First-principles data

HSE gives La3Ni4Si4 (space group Immm) (r2SCAN structure, axes a < b < c) a G/A (ballistic) across (001) of 0.297 ×10¹⁵ S/m², a G/A (ballistic) across (100) of 0.529 ×10¹⁵ S/m², a G/A (ballistic) across (010) of 0.479 ×10¹⁵ S/m², a G/A (ballistic) across (110) of 0.504 ×10¹⁵ S/m², a G/A (ballistic) across (101) of 0.525 ×10¹⁵ S/m² and a G/A (ballistic) across (011) of 0.478 ×10¹⁵ S/m².
r²SCAN ΔSCF on r²SCAN+rVV10 geometries predicts that a surface Co atom (bonded to 9 Co, and to F and Mo of the adsorbate; level with the adsorbate-free surface's top heavy atom) beside reacted MoF6 (split into F5Mo (on Co) and F (on Co)) on bare (0001)-oriented cobalt surface (coverage 1.19 per nm²) (remark: its lab check passed, but had no case like this; its calibration, in a metal, may not carry over; other products may be lower; about the mean of a spin-split line) has a Co 2p3/2 core-electron binding energy (CEBE) from E$_F$ on a scale anchored to one measured line of 778.33 eV.
HSE predicts that a vacancy on the W sublattice paired with a neighbouring H adatom in free-standing monolayer 2H-WS$_2$ (remark: the spin is unsure; may be a broken-symmetry spin state; such sites, shapes and spins missed their lab check) has a net spin magnetic moment (q = -1) of 0.0 Bohr magnetons.
rev-vdW-DF2 on r²SCAN+rVV10 geometries gives one Ne atom in amorphous-phase Si$_3$N$_4$ (at one cell's lowest site, centred 2.69 Å from the nearest atom of the undisturbed glass, closest contact Ne to N 2.72 Å) (remark: not checked against measurements; a learned potential made the glass) an E(host + dissolved gas) − E(host) − E(free gas) of 0.21 eV.
rev-vdW-DF2 predicts that surface decomposition of N(CH$_3$)$_2$* to CH$_3$NCH$_2$* + H* on the Si termination of TiSi$_2$(111) in the C54 phase (remark: this method missed its lab check) has a transition-state energy relative to the adsorbed reactant of 1.20 eV.
RPBE//rev-vdW-DF2 predicts that chd adsorbed on Mo(321) (chd: 1,3-cyclohexadiene) (remark: the same calculation in rev-vdW-DF2 missed its lab check) has a ΔE$_{ads}$ (negative for stable adsorption) of -1.69 eV and an E$_f$ (vs. CH$_4$(g), H$_2$(g)) of 5.58 eV.
ωB97M-V/SMD//B3LYP-D4 predicts that the aqueous Ga(OH)$_2$(H$_2$O)-AsH$_2$ + HCl reaction (Ga–As cleavage, GaAs cluster model) (3 further explicit waters, etchant at 1 mol/L, its parts already together, direct path with no adduct) (remark: this method missed its lab check; includes the metal's uptake of water; the metal may hold too few waters) has a free energy of the pre-reaction complex with respect to the isolated reactants at 25 °C of -30.0 kJ/mol, a free energy of activation for step 1 (hydrogen transfer) relative to the separate reactants at 25 °C of 36.3 kJ/mol, a free energy ΔG of the uncleaved intermediate (no group other than water added to the metal) measured from the separate reactants at 25 °C of 5.1 kJ/mol, a Gibbs energy of the second transition state relative to the separated reactants (Ga-Cl forms and Ga-As breaks, 25 °C) of 7.8 kJ/mol and a free energy of the product complex with respect to the isolated reactants at 25 °C of -38.3 kJ/mol.
ωB97M-V without VV10//ωB97X-D3(BJ) predicts that gaseous AlBr3(py) (name: tribromo(pyridine)aluminium) has a permanent electric dipole moment of 8.91 D.
PBEsol + Boltzmann transport with a constant mean free path gives AuBe (space group P213) (r2SCAN structure) (remark: the same calculation in r2SCAN missed its lab check; the mean Hall coefficient's sign depends on the scattering that is assumed) a Hall carrier density at 295 K from the absolute value of the average Hall coefficient of 1.27 ×10²² cm⁻³ and a Hall mobility μ$_H$ at 295 K per nanometer of mean free path of 3.55 cm²/Vs.
r²SCAN-D4//ωB97X-D3(BJ) gives e + IrBr(CO)$_3$ → Br + Ir(CO)$_3$+ + 2e (dissociative ionization, gas phase) (remark: not checked against measurements) a 0 K thermochemical threshold energy of 11.41 eV.
HSE06 on r²SCAN geometries predicts that a Zn atom (neighbours O at 1.91, 1.96 and 1.96 Å; nearest metal Ga at 2.61 Å; 4.74 Å from the defect) at an O vacancy holding one H (charge 0; as H on metal; the missing O was bonded to 1 In, 1 Ga and 2 Zn; nearest metals Zn at 1.7 Å, Zn at 1.9 Å, Ga at 2.2 Å, In at 2.4 Å and Ga at 3.5 Å) in amorphous In-Ga-Zn-O (In:Ga:Zn = 1:4:1) (remark: a learned potential made the glass; this form is never the stable one in HSE06) has a local s spin magnetization inside the PAW sphere of 0.043 electrons, a n$_p$↑ − n$_p$↓ within the atomic PAW sphere of 0.055 electrons and a d spin density integrated over the atom's PAW sphere of 0.017 electrons.
r²SCAN+rVV10 predicts that the reaction C5H7O2* + H* → Hacac at a full inhibitor layer of acetylacetone (enol) (bound by Hacac + OH* → C5H7O2* + H2O; 3.1 per nm²) on amorphous Ta$_2$O$_5$ with 4.7 OH per 100 Å² of surface (1.27 nm² cell) (remark: this method missed its lab check on layers' densities and losses; one patch of a glass that a learned potential made; other bonds change too; the slab has a lower form) has a reaction energy including product desorption of 1.11 eV.
scalar-relativistic LDA predicts that an isolated system of two neutral xenon atoms (lowest electronic state found, head-on collision, by centre-of-mass energy) (remark: the same calculation in r2SCAN missed its lab check on noble gases' repulsion below 80 eV) has a r$_{min}$ at 1 eV of 2.903 Å, a r$_{min}$ at 3 eV of 2.572 Å, a r$_{min}$ at 10 eV of 2.168 Å, a r$_{min}$ at 30 eV of 1.780 Å, a r$_{min}$ at 100 eV of 1.367 Å and a r$_{min}$ at 300 eV of 1.042 Å.
r²SCAN+rVV10 gives the reaction O-H* + Ti(NMe2)4 → O-Ti(NMe2)3* + HNMe2 (Ti(NMe2)4 = tetrakis(dimethylamido)titanium) at a full inhibitor layer of (dimethylamino)trimethylsilane (bound by SiMe3(NMe2) + H* → SiC3H9* + C2H7N; 3.4 per nm²), less one molecule per cell, on amorphous TiO$_2$ with 4.1 OH per 100 Å² of surface (1.46 nm² cell) (remark: one patch of a glass that a learned potential made) a reacting H-N distance at the transition state of 1.42 Å, a reacting Ti-O distance at the transition state of 3.85 Å, a reacting O-H distance at the transition state of 1.12 Å and a reacting Ti-N distance at the transition state of 2.04 Å.
LAK + defect scattering theory predicts that a Si-on-W antisite (Si$_\text{W}$) in tetragonal tungsten silicide (space group I4/mmm) (remark: not checked against measurements; only the initial slope, as a whole at.% may add far less; may not be converged with the cell's size) has a direction-averaged residual resistivity per atomic percent in the dilute limit of 230 μΩ cm per at.%.
r²SCAN + spin-orbit coupling gives Cu5Sn2Te7 (space group C2) (r2SCAN structure, axes b < c < a) (remark: without dispersion, so weakly bound layers or chains may lie too far apart) a Fermi velocity averaged over the Fermi surface of 4.23 ×10⁵ m/s.
r²SCAN ΔSCF on r²SCAN+rVV10 geometries gives a surface Al atom (bonded to 5 O, and to N of the adsorbate; 1.9 Å below the adsorbate-free surface's top heavy atom) beside reacted Al(NMe2)3 (turned into C6H19AlN3 (with H from the slab, on Al and O)) on a-Al$_2$O$_3$ functionalized with OH at 7.2 groups/nm² (coverage 0.90 per nm²) (remark: its lab check passed, but had no case like this; one small patch, and a learned potential made the glass; the surface is metastable, as it has a lower form; its calibration, in a metal, may not carry over; other products may be lower) an Al 2p3/2 core-level binding energy (CLBE, from the surface's pre-adsorption vacuum level, aligned to one measured peak) of 79.62 eV.
HISS predicts that O at an interstitial site in amorphous In-Ga-Zn oxide (In:Ga:Zn = 3:1:1 at. ratio) (at a site where it rests at charge 0 as a peroxide ion, with O bonded to In at 2.26 Å, In at 2.29 Å, In at 2.31 Å, and O bonded to In at 2.27 Å, In at 2.28 Å) (remark: a learned potential made the glass; not checked against measurements, and a related check on crystals missed; a single hole may be bound too weakly; one site in one model) has a (1-/0) CTL below the CBM of 0.35 eV, a (2-/1-) CTL below the CBM of 0.74 eV, a (1-/0) CTL above the VBM of 2.54 eV and a (2-/1-) CTL above the VBM of 2.15 eV.
CCSD(T)//ωB97X-D3(BJ) predicts that the neutral Br loss channel in DEA to gaseous NClBr$_2$ leaving NClBr⁻ as a loosely bound complex (remark: not checked against measurements) has a 0 K thermochemical threshold energy of -1.16 eV.
HSE gives substitutional F on the O site in amorphous Ga-Zn-O (Ga:Zn = 5:1) (at an O site originally bonded to Ga at 1.82 Å, Ga at 1.84 Å, Ga at 1.95 Å, Fermi level at the conduction band minimum, against ½F2 and ½O2) (remark: a learned potential made the glass; not checked against measurements; one site in one model; may include the glass's own relaxation; the ion has left its site, so it's more like an interstitial near a neutral vacancy) a formation energy of the defect in the -1 charge state of 0.29 eV.
RPBE ΔSCF on r²SCAN+rVV10 geometries gives a surface W atom (bonded to 10 W, and to F of the adsorbate; 0.1 Å above the adsorbate-free surface's top heavy atom; one of 5 alike) beside reacted ClF3 (split into Cl (on W) and 3 × F (on W)) on bare (110)-oriented tungsten surface (coverage 0.88 per nm²) (remark: its lab check passed, but had no case like this; other products may be lower) a W 4f7/2 core-electron binding energy (CEBE) from E$_F$ on a scale anchored to one measured line of 31.37 eV and a ΔE$_B$(W 4f7/2) relative to the substrate line of -0.02 eV.
LAK + Boltzmann transport with a constant mean free path gives L12 LuGa$_3$ (r2SCAN structure) (remark: not checked against measurements) a Δρ$_⊥$/ρ$_0$ (orbital, averaged over three axes, Bλ = 100 T·nm) of 1.5 %, a Δρ$_⊥$/ρ$_0$ (orbital, averaged over three axes, Bλ = 1000 T·nm) of 36 %, a three-axis-averaged longitudinal orbital magnetoresistance at Bλ = 100 T·nm of 1.1 % and a three-axis-averaged longitudinal orbital magnetoresistance at Bλ = 1000 T·nm of 22 %.
ωB97M-V//ωB97X-D3(BJ) gives the gas-phase dissociation MgH(NMe2)⁻ → Mg(NMe2) + H⁻ (remark: not checked against measurements) a dissociation energy at 0 K of 2.47 eV.
r²SCAN on r²SCAN+rVV10 geometries predicts that an N atom (bonded to N and O) of intact adsorbed N2O on clean ($\bar{1}$11) face of HfO$_2$ in the monoclinic phase (coverage 0.76 per nm²) has a ground-state q$_{Bader}$(N) of -0.06 e.